First-principles data

Compound, Symmetry, Case, Functional, Remark, Result
Co3Cu, I4/mmm, "(110) biaxial strain, ε = +1.6%", DFT-PBEsol, -, cell volume per atom 10.9 Å³ per atom
Ag2PbGeSe4, Ama2, -, optB88-vdW, doubtful: it includes the strain energy of another functional's geometry, enthalpy of formation -0.26 eV/atom
InGa3N4, P3m1, on the lattice of InAl3N4, DFT (r2SCAN), -, directionally averaged hole effective mass (harmonic mean) 0.550 m0
Nb3Cr2N5, C2/m, "biaxially strained by +3.6% in the (100) plane, cell otherwise fixed", DFT-PBE, -, avg. NN distance r_NN 2.136 Å; shortest N–neighbor distance in the first coordination shell 2.076 Å; longest center-to-vertex distance in the N coordination polyhedron 2.281 Å
SnC, Fm-3m, -, PET-OMat-S (machine-learned potential), -, cell volume per atom 13.7 Å³ per atom
YSc3Al2N6, C2, "(001) biaxial strain, ε = +2%", DFT-PBE, -, CBM effective mass 0.34 m0
TiWO5, I4mm, at 20 GPa, r2SCAN+SOC, -, cell volume per atom 14.4 Å³ per atom
CoAg2Cu, Pmm2, -, DFT (r2SCAN), -, net magnetic moment μ 0.47 μB per atom
NbP, I41md, -0.75% biaxial strain in the (110) plane, DFT-PBEsol, -, cell volume per atom 15.4 Å³ per atom
Zr2Ge2TeO, P4mm, at 10 GPa, DFT-PBEsol, "doubtful: the average over energy may be far from the value at the Fermi level itself, and can even change the other way", density of electronic states g(E) within roughly 0.2 eV on either side of the Fermi level 0.161 states/eV per atom
orthorhombic perovskite barium titanate, -, "(010) biaxial strain, ε = -1.5%", PET-OMat-S+D3(BJ) (machine-learned potential), -, energy relative to the unstrained structure 5.894 meV/atom; average in-plane stress (tensile positive) -4.974 GPa
Mg2Pb2Se3Te, P3m1, -, DFT-PBE, -, directionally averaged hole effective mass (harmonic mean) 1.035 m0
Hg5S4Te, I-4m2, -, Stillinger-Weber (force field), -, lowest zone-center optical phonon frequency (negative if imaginary) 36.96 cm⁻¹
InGa2AlO6, Cm, -, DFT-PBE, -, cell volume per atom 11.5 Å³ per atom
MnPTe3, C2, -, hybrid DFT (HSE06), -, calculated band gap 0.00 eV
Cr2FeRuN, P4/mmm, at 3 GPa, DFT-PBEsol, -, cell volume per atom 10.3 Å³ per atom
tetragonal strontium magnesium tungstate, -, "(001) biaxial strain, ε = -2%", DFT-PBE, -, static relative permittivity 20.7
Hg3SSeTe, Imm2, -, revPBE, -, calculated band gap 0.00 eV
CoPdZnIn, F-43m, at 4 GPa, DFT-PBE, -, net magnetic moment μ 0.25 μB per atom
TaW3N4, Amm2, -, BLYP, -, density of electronic states g(E) within roughly 0.2 eV on either side of the Fermi level 0.501 states/eV per atom
SnSiGe2O8, C2/m, C2/m order with 33% unlike pairs, MACE-MPA-0 (machine-learned potential), -, K_0 208 GPa
CdMg4S5, R3m, -, DFT-PBEsol, -, cell volume per atom 23.0 Å³ per atom
Ge2Bi2Te5, Cm, "(010) biaxial strain, ε = +2%", HSE06@PBE, -, "calculated direct gap E_g,dir 0.629 eV"
SnGe2N4, R3m, +3.6% shear strain between [1-100] and [11-20], DFT-PBEsol, -, energy relative to the unstrained structure 6.153 meV/atom; tangential stress 4.940 GPa